Relaxed structures from a DFT study of these cases:
- a regular Si-Si bond with added Cl near the interface of Si4O5N2 on Si(001)
- a regular Si-Si bond near the interface of Si4O5N2 on Si(001)

They can include metastable forms and reference structures, such as a clean host or a free molecule. Learned potentials proposed many of the starting structures, and made any amorphous part.

A periodic cell (ClH6N22O54Si154, net moment 1 μB), relaxed in HSE06:
237
Lattice="11.5491 0 0 0 11.5491 0 -0.5436 -0.5228 28.8671" pbc="T T T"
O 10.912 7.284 0.16
O 3.301 11.318 0.344
O 0.392 11.35 0.326
Si 10.3 11.414 0.521
Si 9.299 3.831 0.573
O 5.15 6.031 0.611
Si 4.942 11.25 0.629
Si 2.196 3.564 0.662
Si 4.574 7.539 0.674
Si 5.181 3.291 0.828
Si 9.473 7.444 1
Si 2.276 7.582 1.041
Si 1.845 11.35 1.136
Si 9.568 1.786 1.828
O 5.558 8.075 1.855
Si 5.468 5.237 2.048
Si 1.801 5.52 2.044
Si 9.56 9.572 1.973
Si 5.484 1.46 2.134
Si 1.845 1.829 2.24
Si 9.383 5.512 2.227
Si 5.537 9.665 2.295
Si 1.821 9.422 2.395
Si 7.585 1.717 3.266
Si 11.361 1.858 3.421
Si 7.395 5.598 3.421
Si 11.405 5.553 3.435
Si 7.622 9.648 3.396
Si 3.654 5.56 3.521
Si 11.342 9.45 3.527
Si 3.705 1.723 3.637
Si 3.695 9.566 3.749
Si 7.502 3.644 4.738
Si 7.504 7.605 4.707
Si 7.589 -0.068 4.821
Si 11.361 7.492 4.819
Si 11.37 11.446 4.788
Si 3.709 3.683 4.923
Si 11.384 3.7 4.868
Si 3.706 7.513 4.882
Si 3.651 11.448 5.06
Si 9.412 7.527 6.139
Si 9.484 -0.109 6.194
Si 1.755 3.68 6.24
Si 5.654 3.668 6.222
Si 9.419 3.696 6.166
Si 1.742 7.529 6.19
Si 5.649 7.552 6.189
Si 5.669 11.425 6.227
Si 1.675 11.432 6.256
Si 9.426 5.625 7.542
Si 1.719 9.471 7.534
Si 9.453 9.474 7.508
Si 1.735 1.778 7.612
Si 5.64 1.764 7.601
Si 9.463 1.789 7.572
Si 1.755 5.625 7.58
Si 5.659 5.623 7.556
Si 5.628 9.478 7.553
Si 3.691 1.749 8.921
Si 3.709 5.629 8.917
Si 11.363 5.629 8.924
Si 3.66 9.493 8.869
Si 7.549 9.485 8.909
Si 11.368 9.483 8.898
Si 7.553 1.756 8.951
Si 11.376 1.777 8.953
Si 7.544 5.627 8.952
Si -0.162 -0.163 10.303
Si 3.671 -0.172 10.282
Si 7.536 -0.169 10.32
Si -0.158 3.692 10.287
Si 3.7 3.673 10.259
Si 7.542 3.682 10.282
Si -0.161 7.587 10.266
Si 3.672 7.595 10.252
Si 7.543 7.58 10.28
Si 9.465 3.645 11.62
Si 1.784 3.655 11.629
Si 5.615 3.675 11.625
Si 1.758 7.56 11.649
Si 9.479 7.611 11.623
Si 5.594 7.655 11.608
Si 1.772 -0.171 11.68
Si 5.577 -0.167 11.661
Si 9.473 -0.16 11.674
Si 9.519 5.625 12.838
Si 5.559 5.685 12.836
Si 5.575 1.751 13.016
Si 9.449 1.752 13.043
Si 1.783 5.586 12.95
Si 1.756 1.753 13.053
Si 1.808 9.464 13.071
Si 5.628 9.517 13.11
Si 9.464 9.492 13.073
Si 7.546 5.766 14.017
Si -0.166 5.448 14.26
Si 3.716 5.657 14.295
Si -0.183 1.69 14.421
Si 7.492 1.72 14.378
Si 3.682 1.807 14.432
Si -0.132 9.412 14.412
Si 3.712 9.466 14.513
Si 7.574 9.631 14.51
Si 7.33 3.859 15.27
Si 7.585 7.541 15.544
Si -0.093 7.362 15.553
Si 3.617 3.799 15.748
Si -0.188 -0.238 15.812
Si 3.727 -0.103 15.818
Si -0.298 3.599 15.791
Si 3.794 7.469 15.823
Si 7.617 -0.012 16.062
Si 9.057 3.865 16.74
Si 5.63 4.452 16.782
Si 9.515 7.079 16.783
Si 5.845 6.795 16.903
Si 1.74 0.176 17.027
H 1.723 1.671 16.977
Si 1.64 4.263 17.035
Si 5.564 -0.03 17.319
Si 2.111 6.672 17.298
N 9.302 5.426 17.413
Si 9.674 -0.04 17.484
O 8.304 2.748 17.757
O 1.379 7.851 18.203
O 5.34 10.137 18.228
O 6.063 3.958 18.319
N 5.63 1.364 18.418
O 6.426 7.008 18.421
N 9.745 7.638 18.419
O 1.788 3.54 18.498
O 9.458 10.228 18.454
O 10.233 1.103 18.551
Si 6.902 2.598 18.588
Cl 3.539 5.918 18.777
Si 9.689 6.011 18.953
Si 1.818 -0.038 19.373
Si 9.37 8.943 19.428
O 11.121 5.463 19.463
N 3.537 -0.067 19.614
O 3.367 8.746 19.6
Si 4.404 9.983 19.572
Si 1.772 8.402 19.69
Si 4.514 1.356 19.78
Si 7.15 7.076 19.864
N 1.011 1.457 20.005
Si 1.867 3.022 20.029
N 7.79 8.681 20.035
N 1.14 10.011 20.04
Si 10.837 1.303 20.064
O 7.405 2.309 20.088
N 8.482 5.932 20.133
N 3.444 2.543 20.558
O 1.294 7.151 20.69
O 7.531 -0.292 20.837
Si 0.428 5.723 20.818
O 10.359 9.024 20.762
O 5.393 9.73 20.823
O 10.552 -0.018 20.939
O 10.124 2.487 20.916
O 1.304 4.31 20.948
H 6.106 6.834 20.864
Si 6.995 9.753 21.087
Si 7.024 1.202 21.23
Si -0.128 10.198 21.188
N 5.345 1.204 21.324
Si 9.003 5.655 21.739
N 10.736 5.881 22.037
H 2.887 0.537 22.082
Si 3.856 1.634 22.061
O 8.622 4.165 22.23
Si 9.229 2.675 22.277
O 7.955 1.68 22.459
O 8.07 6.697 22.556
O 7.287 9.271 22.617
O 0.533 10.373 22.669
Si 7.205 7.816 23.323
O 5.621 7.427 23.374
O 3.94 2.052 23.637
O 10.137 2.436 23.581
H 1.257 4.756 23.726
Si 10.946 6.171 23.724
O 10.787 7.752 24.086
Si 0.999 10.893 24.159
H 7.069 4.381 24.348
N 0.842 5.465 24.314
O 3.219 8.086 24.348
O 2.5 -0.05 24.363
O 9.629 5.548 24.454
O 0.037 0.549 24.622
Si 4.698 7.511 24.699
Si 3.576 1.048 24.907
N 7.812 7.752 24.924
Si 10.474 1.661 24.953
N 0.874 9.487 25.125
N 7.104 4.956 25.177
Si 8.371 6.097 25.318
O 4.901 0.269 25.418
O 4.602 6.03 25.387
Si 10.903 8.758 25.357
Si 2.187 8.497 25.55
O 9.779 9.908 25.466
O 9.206 0.914 25.628
N 5.364 8.621 25.833
O 11.002 2.772 25.988
Si 1.337 5.546 25.965
Si 7.044 8.834 26.044
N 7.261 10.555 26.04
O 3.039 1.963 26.127
Si 5.734 5.149 26.177
O 1.8 7.072 26.219
Si 8.891 11.012 26.269
O 2.468 4.471 26.392
Si 5.912 -0.081 26.655
O 10.893 7.911 26.728
O 2.945 9.368 26.666
N 5.094 3.681 26.804
N 8.868 6.17 26.939
Si 3.4 3.295 27.013
N -0.007 5.249 27.006
Si 4.44 9.101 27.185
O 6.46 1.299 27.304
Si -0.406 3.611 27.352
O 6.298 6.031 27.429
Si 10.457 6.51 27.424
O 7.443 8.382 27.557
Si 6.065 2.752 27.935
Si 7.628 6.801 27.947
N 5.083 10.541 27.885
O 9.214 11.007 27.862
O 0.705 2.844 28.225
O 4.365 7.9 28.246
O 9.87 3.588 28.312
O 7.42 3.421 28.505
H 1.213 7.287 28.55
N 3.182 2.995 28.728
